4H-SiC (P63mc) with Sn on 6.25% of the C sites (3.0×10²¹ cm⁻³) (periodic array of neutral dopants, site beside 4 Si (hexagonal), at the undoped r2SCAN lattice, site symmetry 3m, no spin-orbit coupling) was studied in TASK on r²SCAN geometries (remark: not checked against measurements; another form is close in energy, and other methods may prefer it; the doped cell is a semimetal), where its calculated mean energy of the lowest Sn p level in the gap (above the valence band edge) equals 1.46 eV, its calculated bottom of the lowest Sn p level in the gap (above the valence band edge) equals 0.78 eV, its calculated top of the lowest Sn p level in the gap (above the valence band edge) equals 2.13 eV, its filling of the lowest Sn p level in the gap equals 100 % and its share on Sn of the lowest Sn p level in the gap equals 36 %.